Calculated properties

Compound & Symmetry & Functional & Energy of formation [eV/atom] \\
\hline
BaPd2Zn3 & P6/mmm & r2SCAN meta-GGA & -0.5 \\